Calculated properties

[hybrid DFT (HSE06)] wurtzite GaN (P6_3mc), Na atom occupying a Ga lattice site (Na_Ga), charge 0, spin 1, about Cs symmetry, nucleus: Ga with 4 N at 1.93 to 1.94 Å, 1.94 Å from the atom with the most spin, mean of 2 alike, the higher in isotropic coupling's size of 2 such: C_Q(⁶⁹Ga) = 14.4 MHz, asymmetry parameter of the electric-field-gradient (EFG) tensor = 0.37, atomic spin population (Voronoi partitioning) = -0.007 electrons, s contribution to the site's PAW-sphere spin magnetisation = -0.006 electrons, p-projected spin magnetization within the atom's PAW sphere = -0.011 electrons, d-projected spin magnetization within the atom's PAW sphere = 0.009 electrons
[PBEsol on HSE06 geometries] indium gallium zinc oxide InGaZnO4 (P2/m), In vacancy defect (v_In), Ga and Zn ordered in rows, charge 0, spin 1/2, on the In site with 6 O at a mean 2.19 Å, about C1 symmetry, nucleus: Ga with 4 O at 1.80 to 1.97 Å, 2.31 Å from the atom with the most spin (remark: the state is in doubt): C_Q(⁶⁹Ga) = 30.3 MHz, atomic spin population (Voronoi partitioning) = -0.001 electrons